Relaxed structures from a DFT study of the reaction O-H* + HfCl4 → O-HfCl3* + HCl (first ligand exchange) on chlorinated α-Al2O3(0001), with 5.1 terminal Cl and 5.1 bridging OH per nm²

They can include metastable forms, forms that only their symmetry keeps from distorting, and reference structures, such as a clean host or a free molecule. Many lattices were held, and may come from another functional. Learned potentials proposed many of the starting structures, and made any amorphous part.

A slab (56 Al, 18 Cl, 14 H, 1 Hf and 84 O atoms), relaxed in r2SCAN+rVV10 with the first 49 atoms held:
173
Lattice="12.5758 0 0 -6.2879 10.891 0 0 0 30" pbc="T T F"
Cl 7.958 1.451 6
Cl 3.473 2.996 6
Cl -1.035 4.543 6
Cl 7.07 6.114 6
Cl 2.557 7.667 6
Cl -1.926 9.218 6
Cl 6.163 10.778 6
H 1.761 1.189 7.833
H 9.84 2.75 7.829
H 5.354 4.301 7.833
H 0.86 5.86 7.831
H -3.632 7.416 7.831
H 4.453 8.972 7.831
H -0.038 10.528 7.832
Al 7.937 1.525 8.087
Al 3.446 3.079 8.087
Al -1.046 4.635 8.087
Al 7.04 6.192 8.087
Al 2.547 7.748 8.087
Al -1.944 9.303 8.087
Al 6.141 10.86 8.087
O 1.212 1.088 8.631
O 9.296 2.645 8.631
O 4.805 4.2 8.631
O 0.312 5.756 8.629
O -4.177 7.312 8.631
O 3.905 8.868 8.629
O -0.585 10.424 8.63
O 10.987 0.624 8.8
O 3.785 1.535 8.829
O 6.496 2.179 8.801
O -0.706 3.09 8.828
O 2.005 3.735 8.8
O 7.377 4.646 8.828
O -2.487 5.291 8.801
O 2.886 6.202 8.827
O 5.598 6.847 8.8
O -1.605 7.758 8.828
O 1.106 8.403 8.801
O 6.479 9.314 8.828
O -3.385 9.959 8.801
O 1.988 10.87 8.827
Al 5.338 1.126 9.641
Al 0.847 2.682 9.64
Al 8.931 4.238 9.641
Al 4.44 5.794 9.639
Al -0.051 7.349 9.64
Al -4.543 8.906 9.64
Al 3.542 10.462 9.64
Al 2.733 0.521 9.982
Al 10.818 2.078 9.984
Al 6.327 3.631 9.983
Al 1.836 5.187 9.984
Al -2.655 6.743 9.985
Al 5.429 8.298 9.983
Al 0.937 9.855 9.983
O 4.306 0.079 10.875
O 6.744 0.544 10.904
O 9.608 0.964 10.92
O -0.186 1.638 10.877
O 2.251 2.103 10.907
O 5.118 2.52 10.917
O 7.903 3.193 10.876
O 10.341 3.663 10.916
O 0.626 4.075 10.924
O 3.412 4.746 10.874
O 5.848 5.213 10.91
O 8.714 5.633 10.927
O -1.084 6.303 10.882
O 1.353 6.769 10.909
O 4.222 7.187 10.918
O 7.005 7.856 10.88
O -3.137 8.325 10.91
O -0.273 8.741 10.923
O 2.512 9.414 10.875
O 4.948 9.883 10.907
O -4.763 10.299 10.919
Al 12.561 0.006 11.728
Al 8.068 1.561 11.729
Al 3.579 3.114 11.731
Al -0.909 4.675 11.748
Al 7.173 6.223 11.739
Al 2.681 7.781 11.731
Al -1.811 9.34 11.732
Al 5.406 1.028 12.235
Al 0.909 2.591 12.239
Al 9.004 4.143 12.243
Al 4.512 5.695 12.237
Al 0.014 7.258 12.245
Al -4.476 8.806 12.236
Al 3.608 10.367 12.238
O 3.865 1.628 13.043
O 6.73 2.039 13.05
O 2.974 6.294 13.04
O 6.562 9.404 13.046
O 8.356 0.063 13.055
O 11.222 0.492 13.064
O 1.081 0.957 13.089
O 9.175 2.51 13.093
O -0.627 3.187 13.069
O 2.241 3.601 13.06
O 4.682 4.064 13.096
O 7.467 4.742 13.056
O -2.252 5.161 13.09
O 0.182 5.621 13.098
O 5.839 6.711 13.065
O 8.274 7.18 13.117
O -1.534 7.847 13.058
O 1.343 8.271 13.066
O 3.782 8.733 13.088
O -3.154 9.821 13.061
O -0.714 10.29 13.093
Al 2.657 0.52 13.979
Al 10.74 2.077 14.007
Al 6.257 3.617 13.997
Al 1.762 5.179 13.983
Al -2.73 6.74 14.01
Al 5.351 8.293 13.979
Al 0.858 9.846 14.013
Al 8.135 1.457 14.316
Al 3.649 3.021 14.326
Al 7.246 6.125 14.341
Al 2.759 7.689 14.323
Al -1.754 9.249 14.323
Al 6.331 10.807 14.316
Al -0.842 4.593 14.358
O 9.684 1.051 15.144
O 5.196 2.603 15.149
O 1.599 6.621 15.138
O 4.312 7.27 15.141
O -0.214 8.838 15.136
O -4.689 10.397 15.129
O 6.978 0.417 15.179
O 2.487 1.967 15.164
O -2 3.537 15.209
O 0.714 4.161 15.153
O 6.084 5.077 15.177
O 8.803 5.718 15.189
O -2.909 8.202 15.2
O 5.186 9.742 15.161
O 7.749 3.057 15.269
O 3.283 4.608 15.342
O -2.124 10.844 15.319
O -0.316 1.496 15.356
O -1.16 6.199 15.407
O 6.876 7.715 15.369
O 2.392 9.26 15.372
Al 5.529 1.057 15.89
Al 1.048 2.614 15.888
Al 9.103 4.147 15.903
Al 4.638 5.724 15.887
Al 0.214 7.334 15.902
Al -4.367 8.858 15.859
Al 3.742 10.396 15.886
H 7.257 2.945 16.106
H 2.73 4.501 16.138
H 6.284 7.631 16.138
H -2.671 10.765 16.121
H 11.727 1.362 16.164
H -1.766 6.152 16.176
H 1.92 9.044 16.217
Cl 0.891 7.835 17.844
Cl 8.724 3.825 17.945
Cl 5.388 1.055 17.973
Cl 1.077 2.683 17.975
Cl 4.626 5.808 17.971
Cl -4.595 9.218 17.953
Cl 3.888 10.547 17.965
Cl -2.268 6.788 18.225
Hf -3.364 7.678 20.128
Cl 7.009 7.106 20.473
Cl -2.832 9.826 20.768
Cl -2.295 6.433 21.73

A slab (56 Al, 18 Cl, 14 H, 1 Hf and 84 O atoms), relaxed in r2SCAN+rVV10 with the first 49 atoms held:
173
Lattice="12.5758 0 0 -6.2879 10.891 0 0 0 30" pbc="T T F"
Cl 7.958 1.451 6
Cl 3.473 2.996 6
Cl -1.035 4.543 6
Cl 7.07 6.114 6
Cl 2.557 7.667 6
Cl -1.926 9.218 6
Cl 6.163 10.778 6
H 1.761 1.189 7.833
H 9.84 2.75 7.829
H 5.354 4.301 7.833
H 0.86 5.86 7.831
H -3.632 7.416 7.831
H 4.453 8.972 7.831
H -0.038 10.528 7.832
Al 7.937 1.525 8.087
Al 3.446 3.079 8.087
Al -1.046 4.635 8.087
Al 7.04 6.192 8.087
Al 2.547 7.748 8.087
Al -1.944 9.303 8.087
Al 6.141 10.86 8.087
O 1.212 1.088 8.631
O 9.296 2.645 8.631
O 4.805 4.2 8.631
O 0.312 5.756 8.629
O -4.177 7.312 8.631
O 3.905 8.868 8.629
O -0.585 10.424 8.63
O 10.987 0.624 8.8
O 3.785 1.535 8.829
O 6.496 2.179 8.801
O -0.706 3.09 8.828
O 2.005 3.735 8.8
O 7.377 4.646 8.828
O -2.487 5.291 8.801
O 2.886 6.202 8.827
O 5.598 6.847 8.8
O -1.605 7.758 8.828
O 1.106 8.403 8.801
O 6.479 9.314 8.828
O -3.385 9.959 8.801
O 1.988 10.87 8.827
Al 5.338 1.126 9.641
Al 0.847 2.682 9.64
Al 8.931 4.238 9.641
Al 4.44 5.794 9.639
Al -0.051 7.349 9.64
Al -4.543 8.906 9.64
Al 3.542 10.462 9.64
Al 2.736 0.519 9.986
Al 10.818 2.076 9.983
Al 6.328 3.631 9.983
Al 1.834 5.188 9.981
Al -2.656 6.745 9.985
Al 5.429 8.299 9.982
Al 0.936 9.856 9.985
O 4.309 0.077 10.882
O 6.744 0.545 10.913
O 9.611 0.964 10.92
O -0.182 1.634 10.878
O 2.251 2.102 10.905
O 5.12 2.518 10.919
O 7.902 3.191 10.877
O 10.338 3.659 10.909
O 0.625 4.077 10.919
O 3.408 4.747 10.871
O 5.846 5.214 10.902
O 8.711 5.632 10.921
O -1.084 6.306 10.882
O 1.352 6.77 10.908
O 4.219 7.188 10.916
O 7.005 7.861 10.875
O -3.132 8.328 10.918
O -0.274 8.742 10.929
O 2.511 9.414 10.876
O 4.949 9.881 10.908
O -4.759 10.299 10.925
Al 12.563 0.001 11.736
Al 8.072 1.559 11.737
Al 3.58 3.116 11.724
Al -0.913 4.672 11.732
Al 7.17 6.228 11.728
Al 2.679 7.782 11.729
Al -1.808 9.341 11.751
Al 5.408 1.031 12.245
Al 0.914 2.584 12.235
Al 8.999 4.143 12.241
Al 4.507 5.698 12.231
Al 0.011 7.256 12.242
Al -4.47 8.811 12.243
Al 3.612 10.365 12.238
O 3.857 1.624 13.038
O -0.623 3.182 13.047
O 2.966 6.295 13.041
O 5.832 6.708 13.048
O 8.362 0.071 13.052
O 11.226 0.488 13.063
O 1.087 0.954 13.102
O 6.736 2.044 13.067
O 9.172 2.509 13.095
O 2.236 3.601 13.055
O 4.675 4.07 13.081
O 7.457 4.733 13.052
O -2.252 5.16 13.067
O 0.185 5.624 13.099
O 8.275 7.179 13.095
O -1.521 7.853 13.083
O 1.339 8.268 13.066
O 3.784 8.733 13.093
O 6.568 9.41 13.055
O -3.146 9.825 13.087
O -0.71 10.285 13.113
Al 2.66 0.522 13.997
Al 10.745 2.068 13.99
Al 6.244 3.627 14
Al 1.762 5.178 13.988
Al -2.74 6.743 14.01
Al 5.36 8.289 13.994
Al 0.869 9.847 13.999
Al 8.146 1.469 14.334
Al 3.635 3.026 14.306
Al -0.848 4.573 14.322
Al 7.232 6.127 14.317
Al 2.754 7.687 14.317
Al -6.228 10.801 14.335
Al -1.74 9.256 14.365
O 9.699 1.049 15.149
O 5.177 2.613 15.103
O 8.78 5.721 15.144
O 4.298 7.274 15.144
O 6.988 0.401 15.169
O 2.487 1.975 15.169
O -2.006 3.521 15.162
O 0.703 4.167 15.15
O 6.075 5.084 15.175
O 1.597 6.634 15.16
O -2.909 8.209 15.218
O -0.184 8.82 15.191
O 5.189 9.749 15.177
O -4.669 10.396 15.173
O -0.312 1.505 15.343
O 3.27 4.615 15.32
O 6.849 7.724 15.276
O 2.384 9.278 15.327
O 7.776 3.043 15.379
O -1.225 6.161 15.361
O -2.066 10.881 15.382
Al 5.591 1.126 15.902
Al 1.046 2.622 15.888
Al 9.128 4.175 15.885
Al 4.628 5.729 15.888
Al 0.151 7.255 15.872
Al -4.386 8.831 15.901
Al 3.742 10.393 15.887
H 11.705 1.407 16.136
H 2.739 4.505 16.13
H 6.343 7.628 16.107
H 1.842 9.178 16.129
H 7.274 2.857 16.214
H -1.755 6.006 16.168
H -2.637 10.75 16.16
Cl 6.106 1.789 17.846
Cl -4.868 8.689 17.942
Cl 1.051 2.66 17.976
Cl 9.305 4.37 17.959
Cl 4.494 5.764 17.97
Cl 0.345 6.995 17.98
Cl 3.652 10.428 17.973
Cl -1.646 9.678 18.132
Hf -0.916 8.66 20.131
Cl -1.863 6.625 20.637
Cl 1.316 8.842 20.675
Cl -1.906 10.074 21.64

A slab (56 Al, 18 Cl, 14 H, 1 Hf and 84 O atoms), relaxed in r2SCAN+rVV10 with the first 49 atoms held:
173
Lattice="12.5758 0 0 -6.2879 10.891 0 0 0 30" pbc="T T F"
Cl 7.958 1.451 6
Cl 3.473 2.996 6
Cl -1.035 4.543 6
Cl 7.07 6.114 6
Cl 2.557 7.667 6
Cl -1.926 9.218 6
Cl 6.163 10.778 6.001
H 1.761 1.189 7.833
H 9.84 2.75 7.829
H 5.354 4.301 7.833
H 0.86 5.86 7.831
H -3.632 7.416 7.831
H 4.453 8.972 7.831
H -0.038 10.528 7.832
Al 7.937 1.525 8.087
Al 3.446 3.079 8.087
Al -1.046 4.635 8.087
Al 7.04 6.192 8.087
Al 2.547 7.748 8.087
Al -1.944 9.303 8.087
Al 6.141 10.86 8.087
O 1.212 1.088 8.631
O 9.296 2.645 8.631
O 4.805 4.2 8.631
O 0.312 5.756 8.629
O -4.177 7.312 8.631
O 3.905 8.868 8.629
O -0.585 10.424 8.63
O 10.987 0.624 8.8
O 3.785 1.535 8.829
O 6.496 2.179 8.801
O -0.706 3.09 8.828
O 2.005 3.735 8.8
O 7.378 4.646 8.828
O -2.487 5.291 8.801
O 2.886 6.202 8.827
O 5.598 6.847 8.8
O -1.605 7.758 8.828
O 1.106 8.403 8.801
O 6.479 9.314 8.828
O -3.385 9.958 8.801
O 1.988 10.87 8.827
Al 5.338 1.126 9.641
Al 0.847 2.682 9.64
Al 8.931 4.238 9.641
Al 4.44 5.794 9.639
Al -0.051 7.35 9.64
Al -4.543 8.906 9.64
Al 3.542 10.462 9.64
Al 2.734 0.52 9.984
Al 10.819 2.076 9.983
Al 6.327 3.632 9.984
Al 1.836 5.188 9.984
Al -2.656 6.743 9.984
Al 5.429 8.299 9.984
Al 0.938 9.856 9.983
O 4.308 0.079 10.877
O 6.745 0.546 10.909
O 9.61 0.964 10.921
O -0.183 1.635 10.877
O 2.253 2.102 10.909
O 5.119 2.52 10.922
O 7.901 3.192 10.878
O 10.338 3.658 10.91
O 0.628 4.076 10.921
O 3.41 4.747 10.877
O 5.847 5.214 10.909
O 8.711 5.632 10.922
O -1.081 6.303 10.877
O 1.355 6.77 10.909
O 4.22 7.187 10.92
O 7.003 7.859 10.877
O -3.137 8.326 10.909
O -0.271 8.743 10.921
O 2.512 9.415 10.877
O 4.948 9.882 10.909
O -4.763 10.299 10.921
Al 12.562 0.004 11.734
Al 8.07 1.56 11.734
Al 3.579 3.115 11.735
Al -0.912 4.671 11.734
Al 7.172 6.227 11.735
Al 2.681 7.783 11.734
Al -1.811 9.339 11.734
Al 5.407 1.031 12.24
Al 0.916 2.586 12.239
Al 9 4.143 12.24
Al 4.508 5.698 12.239
Al 0.017 7.254 12.239
Al -4.475 8.809 12.239
Al 3.61 10.366 12.239
O 8.358 0.07 13.052
O 11.224 0.488 13.064
O 1.086 0.954 13.098
O 3.867 1.626 13.052
O 6.733 2.044 13.065
O 9.17 2.511 13.097
O -0.624 3.182 13.052
O 2.241 3.6 13.064
O 4.679 4.066 13.098
O 7.46 4.738 13.054
O -2.25 5.156 13.065
O 0.188 5.623 13.097
O 2.969 6.294 13.052
O 5.833 6.712 13.065
O 8.271 7.178 13.098
O -1.523 7.849 13.052
O 1.343 8.268 13.064
O 3.781 8.734 13.098
O 6.562 9.405 13.053
O -3.149 9.823 13.064
O -0.711 10.29 13.097
Al 2.659 0.513 13.996
Al 10.744 2.07 13.995
Al 6.252 3.626 13.997
Al 1.762 5.181 13.995
Al -2.731 6.738 13.995
Al 5.354 8.294 13.996
Al 0.863 9.85 13.995
Al 8.139 1.465 14.328
Al 3.648 3.021 14.329
Al -0.843 4.578 14.329
Al 7.239 6.133 14.33
Al 2.75 7.689 14.329
Al -1.742 9.244 14.328
Al -6.233 10.8 14.33
O 9.691 1.053 15.148
O 0.708 4.164 15.148
O 8.792 5.721 15.15
O -0.19 8.832 15.147
O 6.982 0.413 15.175
O 2.491 1.968 15.175
O 5.2 2.608 15.15
O -2 3.525 15.175
O 6.082 5.082 15.179
O 1.593 6.636 15.174
O 4.302 7.277 15.152
O -2.899 8.192 15.175
O 5.185 9.749 15.177
O -4.681 10.387 15.151
O -0.314 1.502 15.344
O 7.77 3.058 15.342
O 3.278 4.612 15.341
O -1.21 6.169 15.347
O 6.872 7.727 15.344
O 2.381 9.281 15.346
O -2.11 10.836 15.343
Al 5.538 1.062 15.889
Al 1.047 2.619 15.886
Al 9.13 4.174 15.886
Al 4.636 5.73 15.891
Al 0.15 7.287 15.886
Al -4.342 8.841 15.891
Al 3.74 10.4 15.891
H 11.716 1.395 16.145
H 7.225 2.951 16.144
H 2.736 4.504 16.145
H -1.758 6.063 16.146
H 6.324 7.622 16.143
H 1.834 9.173 16.146
H -2.656 10.73 16.144
Cl 5.52 1.132 17.975
Cl 1.035 2.692 17.971
Cl 9.109 4.237 17.972
Cl 4.59 5.785 17.977
Cl 0.145 7.373 17.97
Cl -4.355 8.9 17.977
Cl 3.719 10.485 17.977
Cl -1.407 2.689 20.794
Cl 1.439 5.161 20.752
Cl -2.124 6.385 20.75
Hf -0.693 4.754 21.518
Cl -0.682 4.786 23.818

A slab (56 Al, 18 Cl, 14 H, 1 Hf and 84 O atoms), relaxed in r2SCAN+rVV10 with the first 49 atoms held:
173
Lattice="12.5758 0 0 -6.2879 10.891 0 0 0 30" pbc="T T F"
Cl 7.958 1.451 6
Cl 3.473 2.996 6
Cl -1.035 4.543 6
Cl 7.07 6.114 6
Cl 2.557 7.667 6
Cl -1.926 9.218 6
Cl 6.163 10.778 6
H 1.761 1.189 7.833
H 9.84 2.75 7.829
H 5.354 4.301 7.833
H 0.86 5.86 7.831
H -3.632 7.416 7.831
H 4.453 8.972 7.831
H -0.038 10.528 7.832
Al 7.937 1.525 8.087
Al 3.446 3.079 8.087
Al -1.046 4.635 8.087
Al 7.04 6.192 8.087
Al 2.547 7.748 8.087
Al -1.944 9.303 8.087
Al 6.141 10.86 8.087
O 1.212 1.088 8.631
O 9.296 2.645 8.631
O 4.805 4.2 8.631
O 0.312 5.756 8.629
O -4.177 7.312 8.631
O 3.905 8.868 8.629
O -0.585 10.424 8.63
O 10.987 0.624 8.8
O 3.785 1.535 8.829
O 6.496 2.179 8.801
O -0.706 3.09 8.828
O 2.005 3.735 8.8
O 7.377 4.646 8.828
O -2.487 5.291 8.801
O 2.886 6.202 8.827
O 5.598 6.847 8.8
O -1.605 7.758 8.828
O 1.106 8.403 8.801
O 6.479 9.314 8.828
O -3.385 9.959 8.801
O 1.988 10.87 8.827
Al 5.338 1.126 9.641
Al 0.847 2.682 9.64
Al 8.931 4.238 9.641
Al 4.44 5.794 9.639
Al -0.051 7.349 9.64
Al -4.543 8.906 9.64
Al 3.542 10.462 9.64
Al 2.734 0.52 9.983
Al 10.818 2.076 9.982
Al 6.327 3.632 9.986
Al 1.836 5.188 9.982
Al -2.657 6.743 9.984
Al 5.429 8.299 9.984
Al 0.938 9.855 9.984
O 4.309 0.079 10.876
O 6.746 0.546 10.91
O 9.609 0.964 10.92
O -0.184 1.636 10.875
O 2.254 2.104 10.907
O 5.119 2.518 10.919
O 7.9 3.192 10.882
O 10.336 3.657 10.91
O 0.626 4.076 10.92
O 3.41 4.749 10.876
O 5.848 5.217 10.912
O 8.709 5.629 10.923
O -1.082 6.302 10.876
O 1.356 6.768 10.909
O 4.22 7.188 10.922
O 7.002 7.859 10.877
O -3.138 8.326 10.908
O -0.271 8.744 10.919
O 2.513 9.414 10.88
O 4.947 9.882 10.909
O -4.762 10.299 10.92
Al 12.563 0.004 11.729
Al 8.071 1.558 11.736
Al 3.581 3.117 11.73
Al -0.915 4.671 11.733
Al 7.172 6.23 11.739
Al 2.681 7.782 11.736
Al -1.811 9.338 11.731
Al 5.407 1.033 12.239
Al 0.915 2.589 12.235
Al 8.995 4.142 12.242
Al 4.511 5.697 12.244
Al 0.017 7.254 12.237
Al -4.476 8.809 12.24
Al 3.612 10.361 12.24
O -1.522 7.849 13.045
O 6.558 9.407 13.049
O 8.363 0.072 13.056
O 11.219 0.49 13.064
O 1.084 0.96 13.088
O 3.866 1.625 13.052
O 6.733 2.043 13.068
O 9.171 2.509 13.105
O -0.623 3.184 13.053
O 2.24 3.602 13.059
O 4.681 4.057 13.081
O 7.454 4.736 13.067
O -2.254 5.154 13.064
O 0.188 5.62 13.095
O 2.974 6.298 13.057
O 5.828 6.713 13.075
O 8.269 7.171 13.09
O 1.344 8.266 13.058
O 3.786 8.731 13.11
O -3.148 9.826 13.062
O -0.71 10.292 13.095
Al 2.657 0.521 13.991
Al 10.745 2.07 13.998
Al 6.24 3.629 14.004
Al 1.767 5.184 13.986
Al -2.737 6.734 13.989
Al 5.361 8.293 14.018
Al 0.865 9.848 13.987
Al 8.137 1.466 14.332
Al 3.651 3.029 14.323
Al -0.838 4.576 14.327
Al 7.223 6.131 14.338
Al 2.752 7.685 14.335
Al -1.739 9.245 14.322
Al -6.237 10.806 14.315
O 5.197 2.602 15.146
O -0.188 8.834 15.141
O -4.686 10.403 15.128
O 6.982 0.41 15.177
O 9.689 1.052 15.173
O 2.494 1.977 15.176
O -1.998 3.526 15.175
O 0.72 4.168 15.155
O 6.034 5.088 15.187
O 8.78 5.719 15.16
O 1.579 6.64 15.17
O 4.295 7.294 15.199
O -2.894 8.186 15.158
O 5.19 9.76 15.181
O -0.318 1.51 15.321
O 7.765 3.059 15.348
O 3.317 4.618 15.314
O -1.22 6.164 15.328
O 6.896 7.755 15.315
O 2.368 9.284 15.326
O -2.108 10.826 15.363
Al 5.535 1.06 15.886
Al 1.044 2.614 15.885
Al 9.131 4.17 15.887
Al 0.13 7.287 15.879
Al -4.324 8.868 15.864
Al 3.733 10.382 15.883
Al 4.634 5.781 16.014
H 11.716 1.409 16.124
H 2.71 4.511 16.068
H -1.76 6.067 16.134
H 1.813 9.191 16.121
H 7.235 2.931 16.156
H 6.41 7.572 16.152
H -2.64 10.689 16.172
Cl 3.12 5.866 17.845
Cl 6.111 6.364 17.813
Cl -4.147 9.12 17.932
Cl 5.569 1.208 17.973
Cl 0.939 2.612 17.973
Cl 9.137 4.177 17.977
Cl -0.045 7.376 17.961
Cl 3.67 10.268 17.981
Hf 4.506 6.744 19.803
Cl 5.953 8.382 20.525
Cl 2.524 7.522 20.683
Cl 5.007 4.856 20.986

A slab (56 Al, 17 Cl, 13 H, 1 Hf and 84 O atoms), relaxed in r2SCAN+rVV10 with the first 49 atoms held:
171
Lattice="12.5758 0 0 -6.2879 10.891 0 0 0 30" pbc="T T F"
Cl 7.958 1.451 6
Cl 3.473 2.996 6
Cl -1.035 4.543 6
Cl 7.07 6.114 6
Cl 2.557 7.667 6
Cl -1.926 9.218 6
Cl 6.163 10.778 6
H 1.761 1.189 7.833
H 9.84 2.75 7.829
H 5.354 4.301 7.833
H 0.86 5.86 7.831
H -3.632 7.416 7.831
H 4.453 8.972 7.831
H -0.038 10.528 7.832
Al 7.937 1.525 8.087
Al 3.446 3.079 8.087
Al -1.046 4.635 8.087
Al 7.04 6.192 8.087
Al 2.547 7.748 8.087
Al -1.944 9.303 8.087
Al 6.141 10.86 8.087
O 1.212 1.088 8.631
O 9.296 2.645 8.631
O 4.805 4.2 8.631
O 0.312 5.756 8.629
O -4.177 7.312 8.631
O 3.905 8.868 8.629
O -0.585 10.424 8.63
O 10.987 0.624 8.8
O 3.785 1.535 8.829
O 6.496 2.179 8.801
O -0.706 3.09 8.828
O 2.005 3.735 8.8
O 7.377 4.646 8.828
O -2.487 5.291 8.801
O 2.886 6.202 8.827
O 5.598 6.847 8.8
O -1.605 7.758 8.828
O 1.106 8.403 8.801
O 6.479 9.314 8.828
O -3.385 9.959 8.801
O 1.988 10.87 8.827
Al 5.338 1.126 9.641
Al 0.847 2.682 9.64
Al 8.931 4.238 9.641
Al 4.44 5.794 9.639
Al -0.051 7.349 9.64
Al -4.543 8.906 9.64
Al 3.542 10.462 9.64
Al 2.734 0.52 9.984
Al 10.82 2.076 9.981
Al 6.326 3.633 9.983
Al 1.835 5.187 9.979
Al -2.656 6.745 9.99
Al 5.431 8.298 9.984
Al 0.934 9.856 9.983
O 4.303 0.08 10.883
O 6.741 0.547 10.909
O 9.606 0.967 10.914
O -0.18 1.634 10.868
O 2.256 2.104 10.902
O 5.12 2.519 10.921
O 7.897 3.198 10.883
O 10.335 3.66 10.91
O 0.629 4.08 10.914
O 3.414 4.747 10.868
O 5.856 5.213 10.915
O 8.709 5.631 10.931
O -1.09 6.304 10.891
O 1.348 6.769 10.9
O 4.222 7.185 10.912
O 7.01 7.855 10.886
O -3.133 8.325 10.926
O -0.283 8.738 10.931
O 2.506 9.414 10.87
O 4.946 9.882 10.899
O -4.753 10.297 10.922
Al 12.567 0.001 11.726
Al 8.07 1.561 11.731
Al 3.58 3.116 11.724
Al -0.908 4.661 11.745
Al 2.675 7.779 11.719
Al 7.176 6.227 11.751
Al -1.814 9.349 11.755
Al 5.407 1.031 12.244
Al 0.917 2.584 12.231
Al 8.998 4.143 12.237
Al 4.513 5.704 12.229
Al -0.003 7.257 12.234
Al 3.609 10.364 12.231
Al -4.471 8.801 12.261
O 8.353 0.069 13.039
O 11.225 0.501 13.033
O -0.614 3.197 13.033
O 2.246 3.598 13.046
O 2.971 6.293 13.028
O 6.556 9.42 13.028
O 1.092 0.961 13.087
O 3.867 1.625 13.053
O 6.734 2.056 13.07
O 9.164 2.511 13.091
O 4.683 4.075 13.086
O 7.485 4.751 13.106
O -2.268 5.152 13.082
O 0.186 5.632 13.093
O 5.84 6.714 13.058
O 8.297 7.175 13.147
O -1.549 7.847 13.108
O 1.325 8.26 13.054
O 3.774 8.722 13.066
O -3.151 9.799 13.111
O -0.724 10.284 13.091
Al 2.658 0.525 14.016
Al 10.759 2.06 13.958
Al 6.243 3.65 13.994
Al 1.773 5.167 13.967
Al -2.703 6.703 14.05
Al 5.356 8.312 13.977
Al 0.844 9.843 13.981
Al 8.139 1.456 14.319
Al 3.649 3.026 14.316
Al 2.76 7.69 14.301
Al -6.234 10.806 14.318
Al -0.85 4.622 14.354
Al 7.228 6.189 14.37
Al -1.8 9.241 14.376
O 9.692 1.063 15.135
O 5.203 2.626 15.13
O -1.977 3.485 15.114
O 0.706 4.179 15.138
O 1.624 6.617 15.144
O 4.3 7.285 15.142
O -0.222 8.822 15.146
O 5.112 9.783 15.1
O -4.674 10.41 15.118
O 6.977 0.406 15.155
O 2.494 1.99 15.176
O 6.08 5.104 15.199
O -0.298 1.501 15.331
O 3.277 4.615 15.299
O 8.786 5.735 15.272
O 6.83 7.822 15.272
O 2.348 9.269 15.282
O -2.089 10.845 15.347
O 7.784 3.041 15.411
O -1.311 6.18 15.373
O -2.978 8.164 15.402
Al 0.11 7.202 15.685
Al 9.176 4.114 15.804
Al 5.546 1.083 15.867
Al 1.045 2.633 15.885
Al 4.615 5.74 15.893
Al 3.691 10.398 15.876
H 6.234 7.72 16.039
H 11.767 1.337 16.143
H 2.75 4.503 16.114
H 1.823 9.165 16.098
H 7.213 2.913 16.194
Al -4.546 9.038 16.191
H -2.529 10.593 16.199
Hf -2.573 6.886 17.304
Cl 6.601 9.763 17.693
Cl 7.68 6.84 17.806
Cl 0.036 7.279 17.816
Cl 5.724 1.364 17.935
Cl 9.744 4.292 17.859
Cl -2.814 9.387 17.854
Cl 3.241 10.438 17.925
Cl 1.031 2.78 17.968
Cl 4.329 5.704 17.965
Cl -2.318 6.791 19.66
